{"compound": "K2MoI4O14", "space_group": "C2/c", "method": "r2SCAN", "m* of holes at 11° from the a-axis [m_0]": 2.5, "hole effective mass at 11° from the c* axis [m_0]": 7.2, "hole effective mass along the b axis [m_0]": 14}
{"compound": "K₆IBr₃Cl₂", "space_group": "C2/m", "method": "r2SCAN+rVV10", "hole effective mass at 12° from the c* axis [m_0]": 1.7, "m* of holes at 12° from the a-axis [m_0]": 6.6, "hole effective mass along the b axis [m_0]": 8.1}